First-principles data

ZrSi5N8 in R-3m
functional: PBEsol
bulk modulus K: 260 GPa

ZrHfMoSi6 in P2
functional: MACE-MPA-0 (machine-learned potential)
bulk modulus K: 185 GPa

Co3Bi2P2 in C2/m
functional: MACE-MPA-0 (machine-learned potential)
bulk modulus K: 59 GPa

BaZrInSi2 in Cmmm
functional: PET-OMat-S (machine-learned potential)
bulk modulus K: 53 GPa

Ga3As2Bi in I-4m2, on the lattice of Ga3As2Sb
functional: PET-OMAD-S+D3(BJ) (machine-learned potential)
bulk modulus K: 70 GPa

BaSnP2O8 in P-3m1
functional: PET-OMat-S (machine-learned potential)
bulk modulus K: 68 GPa

NiCdZn2 in P4/mmm
functional: PET-OMat-S (machine-learned potential)
bulk modulus K: 79 GPa

Li in Im-3m, started as bcc
functional: PET-OMat-S (machine-learned potential)
bulk modulus K: 13 GPa
measured: bulk modulus = 11.55 GPa (isothermal)

InGaAlAs3 in Cm
functional: PBEsol
bulk modulus K: 65 GPa

ordered Sn0.2Si0.8C in P3m1
functional: PET-OMat-S (machine-learned potential)
bulk modulus K: 179 GPa

Cu3Au-type TiPt3
functional: SevenNet-0 (machine-learned potential)
bulk modulus K: 235 GPa

Zn6STe5 in P-4m2
functional: Stillinger-Weber (force field)
bulk modulus K: 62 GPa